Formula	Symmetry	Case	Theory	Result
GdVO4	I41/amd	-0.8% uniaxial strain along [001]	DFT-PBEsol	mean transverse strain 0.249 %
rhombohedral SrB2PtO6	R-3	(0001)-plane biaxial strain: -1.2%	hybrid DFT (HSE06)	lattice constant a 4.797 Å; lattice constant c 17.17 Å; density 5.829 g/cm³; mean distance to the nearest neighbour 1.548 Å; shortest distance from Pt to its first shell of neighbours 1.994 Å; longest distance from Pt to its first shell of neighbours 1.994 Å